Calculations on In2Ga2AlSb5 (space group I-4m2) with DFT (PBEsol) yield an elastic constant C44 of 32.09 GPa, a Poisson's ratio (Hill average) of 0.274, a Vickers hardness (empirical estimate) of 3.811 GPa, a longitudinal speed of sound in a polycrystal of 3.883 km/s, a transverse speed of sound in a polycrystal of 2.166 km/s and an elastic Debye temperature of 228.5 K. Calculations on W2TiSiC4 (space group P3m1) with r²SCAN+SOC yield a density of states within about 0.2 eV of the Fermi level of 0.426 states/eV per atom. Calculations on mercury incorporated on the indium sublattice (HgIn) in InBiTe2 (space group R3m) (on 1 of 7 sublattice sites) with DFT (r2SCAN) yield a calculated widest gap near the Fermi level of 0.260 eV and a calculated gap between filled and empty levels of 0.000 eV. With DFT (r2SCAN), we obtain for ScNi4Au (space group F-43m) a formation energy of -0.38 eV/atom. With DFT (PBEsol), we obtain for a CoPt5(101) slab (space group P4/mmm) (10.6 Å slab) a mean distance to the nearest neighbour of 2.598 Å, a distance between the film's outermost nuclei of 9.500 Å and a shortest distance between two atoms of 2.508 Å. Calculations on a V2AlN(11-20) slab (space group P63/mmc) (4.3 Å slab) with PBEsol+DMFT yield a largest lasting moment of a d shell in the paramagnet of 0.268 μB, a largest instantaneous moment of a d shell of 1.832 μB and a mass enhancement of the quasiparticles of 1.333. Calculations on a VPt4Pd2(110) slab (space group C2/m) (3.5 Å slab) with DFT (r2SCAN) yield a work function of 4.89 eV. Calculations on neutral antisite scandium on the tin sublattice (ScSn) in Sc3SnCN (space group P-3m1) (pure-element reservoirs, 36-atom supercell) with optB88-vdW (remark: doubtful: it includes the strain energy of another functional's geometry) yield a formation energy of 1.37 eV. With DFT (r2SCAN), we obtain for SrAg2GaGe (space group I4mm) a lattice constant a of 4.523 Å and a lattice constant c of 10.55 Å. With DFT (r2SCAN), we obtain for rhodium incorporated on the copper sublattice (RhCu) in BaCu2O2 (space group I41/amd) (on 1 of 12 sublattice sites) a net spin moment of the cell of 2 μB and a largest spin moment on one atom of 1.141 μB. With DFT (PBEsol), we obtain for a Zr2TiGeO8(100) slab (space group Cmmm) (9.9 Å slab) an electron affinity of 6.45 eV. Calculations on a neutral Zr vacancy (next to 3 Ni, 6 Si and 5 Zr) in Zr4NiSi4 (space group C2/m) (27-atom cell) with DFT-LDA (remark: doubtful: the average over energy may be far from the value at the Fermi level itself, and can even change the other way) yield a density of states within about 0.4 eV of the Fermi level of 0.501 states/eV per atom. Calculations on a Co5Ge3(10-11) slab (space group P63/mcm) (9.3 Å slab) with hybrid DFT (HSE06) (remark: doubtful) yield a work function of 4.42 eV. With DFT-LDA, we obtain for a freestanding sheet of NbMoSe4 (space group C2/m) (1 monolayer) a work function of 5.78 eV. With optB88-vdW, we obtain for Zn substituting for Si in Hf2Si (space group I4/mcm) (1 in 8) a density of states within about 0.4 eV of the Fermi level of 0.629 states/eV per atom. With DFT (r2SCAN), we obtain for a Pt2Ni3(110) slab (space group I4/mmm) (5.7 Å slab) a surface energy of 2.19 J/m2.